{"formula": "ScNiTlF6", "sg": "P312", "xc": "TPSS", "calculated band gap [eV]": 2.4}
{"formula": "C15 Co2Nb", "case": "-3.6% uniaxial strain parallel to [111]", "xc": "MS2", "calculated band gap [eV]": 0.0, "experimental value": "unstrained Co2Nb (MgCu2 type, Fd-3m): band gap = 0 eV (a metal, no gap)"}
{"formula": "In2Au3PdCa2", "sg": "P3m1", "case": "+2% (0001) biaxial strain", "xc": "HSE06", "calculated band gap [eV]": 0.0}
{"formula": "V7Ge", "sg": "I4/mmm", "xc": "r2SCAN", "calculated band gap [eV]": 0.0}
{"formula": "Pt3V", "sg": "P6_3/mmc", "case": "NSP calculation", "xc": "PBEsol", "calculated band gap [eV]": 0.0}
{"formula": "KSbI4", "sg": "C2/m", "case": "ε_biax = +1.5% in the (100) plane, all other strains zero", "xc": "GW (G0W0@HSE06)", "calculated band gap [eV]": 2.8}
{"formula": "CH3Cl", "sg": "P2_1/c", "xc": "HISS+SOC", "calculated band gap [eV]": 7.7}
{"formula": "Ag2Co5Ir", "sg": "Amm2", "case": "+1% uniaxial strain parallel to [001]", "xc": "r2SCAN", "calculated band gap [eV]": 0.0}
{"formula": "In2ZnPdIr2Hf3", "sg": "Amm2", "xc": "PBEsol", "calculated band gap [eV]": 0.0}
{"formula": "AlGa2N2P", "sg": "P3m1", "case": "15 GPa", "xc": "M06-SX", "calculated band gap [eV]": 0.0}
{"formula": "InCdAgSe3", "sg": "Cc", "xc": "PBEsol", "calculated band gap [eV]": 0.0}
{"formula": "inverse Heusler CoMn2Ge", "sg": "F-43m", "xc": "LDA", "calculated band gap [eV]": 0.0}
{"formula": "Sn2Co3Cr2", "sg": "R3m", "case": "+1% (0001) biaxial strain", "xc": "PBEsol+DMFT", "calculated band gap [eV]": 0.0}
{"formula": "CaO2", "sg": "I4/mmm", "case": "8 GPa", "xc": "DD-RSH-CAM", "calculated band gap [eV]": 7.0}
{"formula": "CuTlO", "sg": "P2_1/m", "xc": "LDA", "calculated band gap [eV]": 0.0}
{"formula": "3C-SiC", "sg": "F-43m", "xc": "PBE0", "calculated band gap [eV]": 3.1, "experimental value": "band gap = 2.39 eV (3C)"}